{"formula": "the reactant complex of the gas-phase oxidative addition Co(CO)2(NO) + HCl → CoHCl(CO)2(NO)", "case": "singlet", "xc": "ωB97X-D3(BJ)", "remark": "spin-contaminated", "entropy at 298 K and 1 bar relative to the separated reactants [J/(mol K)]": -119.2, "total Hirshfeld charge on the first reactant's atoms [e]": -0.16, "magnitude of the net spin population on the first reactant's atoms": 0.02}
{"formula": "bare amorphous InGaZnO4", "case": "surface Zn atom (bonded to 3 O, and to F of the adsorbate; 1.6 Å below the adsorbate-free surface's top heavy atom) beside intact adsorbed BF3, coverage 0.86 per nm²", "xc": "HSE06 ΔSCF on r²SCAN+rVV10 geometries", "remark": "its lab check passed, but had no case like this; one small patch, and a learned potential made the glass", "core-level Zn 2p3/2 binding-energy shift (relative to the substrate's own line) [eV]": 0.54}
{"formula": "the gas-phase dissociative electron attachment e⁻ + TeH(SMe) → Te(SMe) + H⁻", "xc": "CCSD(T)//ωB97X-D3(BJ)", "remark": "not checked against measurements", "thermochemical threshold energy at 0 K [eV]": 1.83}
{"formula": "amorphous SiO₂ (OH/Si = 1/6, modeled as Si₃₆O₇₅H₆)", "case": "reaction Si-OH + HF → Si-F + H2O of one molecule with one Si-OH bond, for a single site chosen for its low-energy transition state, bond length 1.62 Å, the Si under attack bound to 4 O and the departing O to 1 H and 1 Si at 122° to that bond", "xc": "r²SCAN+rVV10", "remark": "barely checked against measurements; the glass is a bond-switching model; probably about 0.2 eV too low, to judge by coupled cluster on molecules; the highest of 2 saddles; counted from a lower form of the glass", "transition-state energy (relative to the free gas and the empty glass) [eV]": 0.36}
{"formula": "Ta₂N (tantalum nitride)", "sg": "P-3m1", "case": "randomly placed O atoms on N sites, 9% of N sites, equivalent to 3.0 per 100 total lattice sites", "xc": "GGA-PBEsol", "shortest distance from O to the nearest O [Å]": 2.47, "shortest distance from O to the nearest N [Å]": 2.99, "shortest distance from O to the nearest Ta [Å]": 2.06, "shortest distance from N to the nearest N [Å]": 3.02, "shortest distance from N to the nearest Ta [Å]": 2.13, "shortest distance from Ta to the nearest Ta [Å]": 2.73}
{"formula": "gas-phase reaction TiF2 → TiF + F", "xc": "a collision-limit estimate on ωB97M-V//PBE0-D3(BJ)", "remark": "not checked against measurements", "log10 of an upper bound on the high-pressure rate constant in s⁻¹ (200 °C)": -51.9, "log10 of an upper bound on the high-pressure rate constant in s⁻¹ (300 °C)": -40.0, "log10 of an upper bound on the high-pressure rate constant in s⁻¹ (400 °C)": -31.7}
{"formula": "gas-phase reaction Hf(CF3)(NMe2)3 → Hf(NMe2)3 + CF3", "xc": "r²SCAN-D4//PBE0-D3(BJ)", "remark": "not checked against measurements", "bond dissociation enthalpy at 298 K [kJ/mol]": 333.6}
{"formula": "fcc Al(100) with one adsorbed C atom per cell", "case": "128 Å² surface cell", "xc": "r²SCAN + Boltzmann transport", "remark": "this method missed its lab check", "diffuseness 1 - p of electron scattering (share of drift momentum lost, 0 if specular)": 0.378, "added resistivity times thickness per surface of a thick film [μΩ cm nm]": 4.27, "diffuse-scattering cross-section per defect [Å²]": 38.8, "rise in resistivity times thickness over the clean surface's, scaled to one defect per nm² [μΩ cm nm]": 4.39}
{"formula": "initially clean Ru(0001) surface with Cl at a coverage of 4.0 × 10¹⁴ cm⁻²", "case": "recoil ejection of Cl from the surface, individual trajectory of chlorine recoiling perpendicularly outward from the very top of the slab, initial kinetic energy 4.087 eV, 3 Cl–Ru bonds to the surface, 0 K, 0.76 nm² cell", "xc": "r²SCAN molecular dynamics", "rise of the Cl (at 12.94 fs) [Å]": 0.59, "rise of the Cl (at 24.23 fs) [Å]": 1.03, "rise of the Cl (at 40.61 fs) [Å]": 1.56, "rise of the Cl (at 61.39 fs) [Å]": 2.09, "rise of the Cl (at 82.69 fs) [Å]": 2.53}
{"formula": "interstitial H near the interface of SiO2 on Si(110)", "case": "0.1 Å into the Si from interface 2, bonded to 2 Si at charge +1, bonded to 1 Si at charge -1", "xc": "TASK", "remark": "one site in one model; shallow levels aren't counted; its depth differs with its charge", "stable charge with the Fermi level at the VBM of Si [e]": 1, "stable charge with the Fermi level at the CBM of Si [e]": -1}
{"formula": "β-Si₃N₄(0001) surface with 6.0 NH₂ and 6.0 NH groups per nm²", "case": "surface N atom (bonded to H and Si, and to Si of the adsorbate; 0.1 Å below the adsorbate-free surface's top heavy atom) beside the adsorbed product of the step N-H* + N-SiH(NMe2)2* → (N)2SiH(NMe2)* + HNMe2 (earlier: SiH(NMe2)3 binds at N-H and loses NMe2 as HNMe2), coverage 0.67 × 10¹⁴ cm⁻²", "xc": "PBEsol ΔSCF on r²SCAN+rVV10 geometries", "remark": "its lab check passed, but had no case like this; the product may have lower forms", "core-level N 1s binding energy (from the vacuum level of the adsorbate-free surface, calibrated to one measured line) [eV]": 401.20, "core-level N 1s binding-energy shift (relative to the substrate's own line) [eV]": 0.65}
{"formula": "free pair of neutral argon and selenium atoms", "case": "lowest state found, E(AB) − E(A) − E(B)", "xc": "scalar-relativistic ωB97M-V", "remark": "not checked against measurements", "interaction energy (1.1 Å apart) [eV]": 76.39, "interaction energy (1.2 Å apart) [eV]": 50.08, "interaction energy (1.3 Å apart) [eV]": 32.74, "interaction energy (1.4 Å apart) [eV]": 21.42, "interaction energy (1.5 Å apart) [eV]": 14.07, "interaction energy (1.6 Å apart) [eV]": 9.307}
{"formula": "gaseous SnCl2(OH)2", "case": "name: dichlorodihydroxotin", "xc": "ωB97M-V//ωB97X-D3(BJ)", "change in the cation's energy on relaxing from the neutral's geometry [eV]": -1.12, "change in the anion's energy on relaxing from the neutral's geometry [eV]": -1.35}
{"formula": "perovskite phase of SrTiO₃", "case": "(111) film clamped to the lattice of LaNiO3, space group C2/m, pseudocubic axes a ≤ b ≤ c, single domain at 0 K and fixed strain", "xc": "r²SCAN+rVV10 with PBEsol's Born charges and ε∞", "remark": "this method missed its lab check; functionals disagree over twofold along one direction; omits the quantum motion that keeps real SrTiO3 non-polar", "lowest principal static permittivity": 167, "middle principal static permittivity": 188, "highest principal static permittivity": 388}
{"formula": "CoSi₂ (cobalt silicide)", "sg": "Fm-3m", "case": "aluminum diffusing by the vacancy mechanism, substitutional on the Si site, paired with V_Si", "xc": "PBEsol on r²SCAN geometries", "remark": "not checked against measurements; a structure wasn't relaxed in its final electronic state", "solute-vacancy binding energy (positive if they attract) [eV]": 0.13}
{"formula": "Ir", "sg": "Fm-3m", "case": "He migration by the interstitial mechanism", "xc": "RPBE on rescaled r²SCAN geometries", "remark": "not checked against measurements", "migration barrier for diffusion in three dimensions (without zero-point energy) [eV]": 0.16, "migration barrier for diffusion in three dimensions (with zero-point energy from r2SCAN) [eV]": 0.14}
{"formula": "fragmentation of gaseous CF₃COF⁺ to CF₂CFO⁺ and a neutral F atom", "case": "parent molecule: trifluoroacetyl fluoride", "xc": "ωB97M-V//ωB97X-D3(BJ)", "remark": "not checked against measurements", "dissociation energy at 0 K [eV]": 2.25}
{"formula": "electron-attachment-induced cleavage of vapor-phase SiHCl₂Br into neutral SiHClBr and the atomic chlorine anion", "xc": "PBE0-D3(BJ)//ωB97X-D3(BJ)", "remark": "not checked against measurements", "thermochemical threshold energy at 0 K [eV]": 1.04}
{"formula": "free pair of neutral helium and tellurium atoms", "case": "lowest state found, E(AB) − E(A) − E(B)", "xc": "scalar-relativistic Hartree-Fock", "remark": "not checked against measurements", "interaction energy (0.8 Å apart) [eV]": 59.62, "interaction energy (0.9 Å apart) [eV]": 37.41, "interaction energy (1 Å apart) [eV]": 23.69, "interaction energy (1.1 Å apart) [eV]": 15.26, "interaction energy (1.2 Å apart) [eV]": 10.10, "interaction energy (1.3 Å apart) [eV]": 6.941}
{"formula": "gaseous WO2Me⁻", "case": "singlet, anion of: methyldioxotungsten", "xc": "ωB97X-D3(BJ)", "zero-point energy [eV]": 1.072, "lowest harmonic wavenumber [cm-1]": 98, "highest harmonic wavenumber [cm-1]": 3146}
{"formula": "Si adatom on the mixed Ru/Si-terminated RuSi(110) surface (CsCl structure)", "case": "ideal, unreconstructed surface", "xc": "PBEsol + transition-state theory with r²SCAN vibrations", "remark": "the same calculation in r2SCAN missed its lab check on pure metals' adatoms", "log10 of the defect's own diffusion coefficient in cm²/s at 300 °C (along [001])": -7.2, "log10 of the surface mass-transport diffusivity δD in cm³/s at 100 °C (along [001], stoichiometric crystal)": -21.9, "log10 of the surface mass-transport diffusivity δD in cm³/s at 300 °C (along [001], stoichiometric crystal)": -18.0, "log10 of the surface mass-transport diffusivity δD in cm³/s at 400 °C (along [001], stoichiometric crystal)": -17.0}
{"formula": "CHF₃ on amorphous HfO₂ with 6.7 OH/nm²", "case": "adsorbed as the whole molecule, 0.84 per square nanometre", "xc": "ωB97M-V//r²SCAN+rVV10", "remark": "not checked against measurements; one small patch, and a learned potential made the glass", "adsorption energy (negative if bound) [eV]": -0.70}
{"formula": "the gas-phase reaction SiH3CH3 → SiH2CH3 + H", "xc": "r²SCAN-D4//PBE0-D3(BJ)", "remark": "not checked against measurements", "reaction enthalpy at 298 K [kJ/mol]": 369.2}
{"formula": "MoBr* + H* -> Mo* + HBr* on molybdenum(111)", "xc": "harmonic transition-state theory on optB88-vdW//rev-vdW-DF2", "remark": "the same calculation in rev-vdW-DF2 missed its lab check on barriers; probably too high; no saddle, and the path may rise further", "log10 of the forward rate constant in s⁻¹ (200 °C, per site at unit coverages)": -13.3, "log10 of the forward rate constant in s⁻¹ (300 °C, per site at unit coverages)": -8.5, "log10 of the forward rate constant in s⁻¹ (400 °C, per site at unit coverages)": -5.0}
{"formula": "ZnO (zinc oxide)", "case": "oxygen-site phosphorus, 1 × 10²⁰ cm⁻³ neutral defects, each with 1 unpaired spin", "xc": "PBEsol (partly with r²SCAN force constants) + T-matrix and Boltzmann transport", "remark": "the same calculation in r2SCAN missed its lab check; leaves out scattering by the defect's spin or reorientation; the change in the bonds probably reaches beyond the atoms calculated; sensitive to a small gap between the defect's levels", "lattice thermal conductivity at 300 K (perpendicular to c) [W/(m K)]": 26.9, "lattice thermal conductivity at 300 K (along c) [W/(m K)]": 30.4}
{"formula": "Si dangling-bond defect (nearest neighbors: two O, one Si) near the Si₀.₇₅Ge₀.₂₅(110)/SiO₂ interface with the Si₀.₇₅Ge₀.₂₅ epitaxially strained to Si", "case": "1.4 Å into the amorphous SiO2 from interface 1, total charge 0, reaction: Si-H + HF → Si-F + H2", "xc": "r²SCAN + transition-state theory with a kT/h prefactor", "remark": "one path at one site in one model; the products have a lower arrangement; not checked against measurements", "log10 of the zero-point-corrected reverse rate per second (at 125 °C)": -12.9, "log10 of the zero-point-corrected reverse rate per second (at 400 °C)": -2.1}
{"formula": "one Mo atom on free-standing monolayer 1H-MoSe2 with O in place of one Se of the upper face", "xc": "HSE06+rVV10 on r²SCAN+rVV10 geometries", "remark": "not checked against measurements; a trap on the path costs more to leave; from below, a trap on the path costs more to leave; assumes that the spin changes freely", "barrier to pass through the sheet from where it lands (from above) [eV]": 0.98, "barrier to pass through the sheet from where it lands (from below) [eV]": 0.55}
{"formula": "a-WO₃ surface (4.1 OH nm⁻²) representing the native oxide of tungsten", "case": "reaction [C4H12NSi]H* + MoO2Cl2 → [C4H12NSi]MoO2Cl* + HCl at a full inhibitor layer of bis(dimethylamino)dimethylsilane (bound by SiMe2(NMe2)2 + 2 H* → SiC4H13N* + C2H7N; 2.0 per nm²), surface cell area 1.46 nm², p = 10 Pa", "xc": "transition-state theory on ωB97M-V//r²SCAN+rVV10", "remark": "not checked against measurements; a product has no bond to the surface, and might desorb; one patch of a glass that a learned potential made; other bonds change too; the reference layer relaxed to a lower form; with estimated vibrations", "Arrhenius activation energy of desorption of the gaseous product (400 °C) [eV]": 0.32, "log10 of the rate constant of desorption of the gaseous product in s⁻¹ (400 °C)": 13.1}
{"formula": "gas-phase reaction Al(OH)2 → Al(OH) + OH", "xc": "a collision-limit estimate on CCSD(T)//PBE0-D3(BJ)", "remark": "not checked against measurements", "log10 of an upper bound on the high-pressure rate constant in s⁻¹ (200 °C)": -19.1, "log10 of an upper bound on the high-pressure rate constant in s⁻¹ (300 °C)": -12.8, "log10 of an upper bound on the high-pressure rate constant in s⁻¹ (400 °C)": -8.5}
{"formula": "[Pb(HPO₄)(H₂O)₃] in aqueous solution", "case": "distorted pyramidal, with the ion at the apex, singlet, ligand bound by 1 phosphoryl O, protonated at phosphoryl O; ligand, in any protonation state: phosphate", "xc": "ωB97M-V/SMD//B3LYP-D4 with no outer waters", "HOMO energy [eV]": -9.846, "LUMO energy (may be a diffuse state) [eV]": 0.675, "continuum solvation energy [kJ/mol]": -233.5, "dipole moment [D]": 16.69}
{"formula": "the reaction Ti(N(CH3)2)2(Cp)* → Ti(N(CH3)2)2* + (Cp)* on Al-terminated Al3Ti(110)", "xc": "rev-vdW-DF2", "remark": "this method puts whole depositions too far uphill", "reaction energy (each species adsorbed separately) [eV]": 0.51}
{"formula": "additional O atom in a-Ta₅₀C₂₅N₂₅", "case": "in one simulation cell, at the highest saddle point of the most favorable long-range diffusion path, 1.94, 2.16 and 2.17 Å from neighboring Ta atoms, excluding zero-point energy", "xc": "r²SCAN", "remark": "not checked against measurements; a most stable site has a host atom moved to another place, and a lower one may have been missed; for H in metallic glasses such barriers are mostly above the measured ones; a learned potential made the glass", "activation energy of diffusion [eV]": 2.47}